Calculated properties

amorphous Ga-Zn-O with Ga:Zn = 1:5, Zn atom (bonded to 4 O; 2.98 Å from the defect) at an O vacancy (charge +2; the missing O was bonded to 2 Ga and 1 Zn; nearest metals Ga at 2.1 Å, Zn at 2.6 Å, Zn at 3.0 Å, Ga at 3.3 Å and Zn at 3.4 Å) / r²SCAN (remark: such values missed their lab check; a learned potential made the glass; the sign means little, as η is near 1) / C_Q (e²qQ/h) of ⁶⁷Zn 8.1 MHz / electric-field-gradient (EFG) asymmetry η 0.90
amorphous In-Zn oxide (In:Zn = 1:5), Zn atom (bonded to 5 O; 2.51 Å from the defect) at interstitial H (charge +1; as a hydroxyl; nearest metals Zn at 2.2 Å, Zn at 2.3 Å, Zn at 2.5 Å, Zn at 2.8 Å and Zn at 2.9 Å) / r²SCAN (remark: such values missed their lab check; a learned potential made the glass) / C_Q (e²qQ/h) of ⁶⁷Zn -18.5 MHz / electric-field-gradient (EFG) asymmetry η 0.13
amorphous Ga-Zn oxide (Ga:Zn = 1:2), Zn atom (bonded to 4 O; 3.97 Å from the defect) at interstitial H (charge -1; as H on metal; nearest metals Ga at 1.7 Å, Zn at 1.7 Å, Ga at 2.6 Å, Zn at 2.9 Å and Zn at 3.3 Å) / LAK on r²SCAN geometries (remark: such values missed their lab check; a learned potential made the glass; usually not the lowest form at this charge) / C_Q (e²qQ/h) of ⁶⁷Zn 19.5 MHz
amorphous In-Zn-O with In:Zn = 1:2, Zn atom (bonded to 4 O; 3.41 Å from the defect) at interstitial H (charge -1; as H on metal; nearest metals Zn at 1.9 Å, In at 1.9 Å, Zn at 1.9 Å, Zn at 3.2 Å and Zn at 3.2 Å) / r²SCAN (remark: such values missed their lab check; a learned potential made the glass; usually not the lowest form at this charge; includes a lasting rearrangement of the glass; the sign means little, as η is near 1) / C_Q (e²qQ/h) of ⁶⁷Zn 15.9 MHz / electric-field-gradient (EFG) asymmetry η 0.98
amorphous In-Zn-O with In:Zn = 1:3, Zn atom (bonded to 4 O; 3.37 Å from the defect) at an O vacancy with one H 4.1 Å away (charge -1; as H on metal; the missing O was bonded to 1 In and 3 Zn; the metals nearest to the vacant site are In at 1.4 Å, Zn at 1.8 Å, Zn at 2.1 Å, Zn at 2.7 Å and Zn at 3.3 Å) / HSE06 on r²SCAN geometries (remark: such values missed their lab check; a learned potential made the glass; it may ionize in a larger cell; metals trap two of the electrons, and in HSE06 such forms are almost never as stable as charge +1) / C_Q (e²qQ/h) of ⁶⁷Zn 19.5 MHz
amorphous Ga-Zn-O with Ga:Zn = 1:1, Zn atom (bonded to 5 O at 1.92 to 2.36 Å), defect-free, quenched sample 4 / r²SCAN (remark: such values missed their lab check; a learned potential made the glass) / C_Q (e²qQ/h) of ⁶⁷Zn 16.5 MHz / electric-field-gradient (EFG) asymmetry η 0.68
amorphous In-Ga-Zn oxide (In:Ga:Zn = 2:1:3), Zn atom (bonded to 4 O and 1 H; to 4 O without the defect; 1.97 Å from the defect) at an O vacancy with one H 2.2 Å away (charge -1; as H on metal; the missing O was bonded to 1 Ga and 2 Zn; the metals nearest to the vacant site are In at 1.6 Å, In at 1.8 Å, Ga at 2.5 Å, Zn at 2.6 Å and Zn at 3.2 Å) / LAK on r²SCAN geometries (remark: such values missed their lab check; a learned potential made the glass; the structure isn't a minimum in HSE06; metals trap two of the electrons, and in HSE06 such forms are almost never as stable as charge +1; includes a lasting rearrangement of the glass) / C_Q (e²qQ/h) of ⁶⁷Zn 14.4 MHz